DFT results

Sr/Nb co-substituted Pca2₁ Hf₀.₅Zr₀.₅O₂ (Sr on 6.25% of cation sites, Nb on 12.5% of cation sites) (at zero stress, one Hf₁₃Zr₁₃Nb₄Sr₂O₆₄ SQS realization, spatially uniform switching, roles of polar and spacer layers exchanged) was studied in r2SCAN+rVV10 (remark: not checked against measurements; another path to the same state is lower), where its transition-state energy for polarization switching, relative to the initial polar state equals 62.7 meV per formula unit.
ZrO₂ (polar orthorhombic Pca2₁) doped with Pr on 6.25% of the cation sublattice and charge-balanced by vacancies on 1.56% of O sites (at zero stress, one Zr₃₀Pr₂O₆₃ SQS realization, spatially uniform switching, roles of polar and spacer layers exchanged) was studied in GGA-PBEsol (remark: not checked against measurements), where its transition-state energy for polarization switching, relative to the initial polar state equals 33.2 meV per formula unit, its total energy change on polarization reversal with the dopant configuration frozen equals 22.2 meV per formula unit and its Psp (half the switching charge along c) equals 46.6 μC/cm2.
Hf₀.₅Zr₀.₅O₂, polar orthorhombic Pca21 structure, O sublattice 1.56% vacant with no charge compensation ((111) film with εxx = εyy = -2% in the film plane, one Hf₁₆Zr₁₆O₆₃ SQS supercell, homogeneous reversal, former spacer layers carrying the polarization afterwards and former polar layers acting as spacers) was studied in r²SCAN (remark: not checked against measurements), where its transition-state energy for polarization switching, relative to the initial polar state equals 43.6 meV per formula unit, its total energy change on polarization reversal with the dopant configuration frozen equals 9.9 meV per formula unit and its Psp (half the switching charge along c) equals 55.7 μC/cm2.
Si-alloyed polar Pca2₁ Hf₀.₂₅Zr₀.₇₅O₂ with Si on 3.12% of cation sites (σ = 0, Zr₂₄Hf₇SiO₆₄ SQS (one configuration), homogeneous P reversal through Pbcm, O anions traversing the metal planes) was studied in DFT-LDA (remark: not checked against measurements), where its transition-state energy for polarization switching, relative to the initial polar state equals 145.8 meV per formula unit, its total energy change on polarization reversal with the dopant configuration frozen equals -0.1 meV per formula unit and its Psp (half the switching charge along c) equals 71.7 μC/cm2.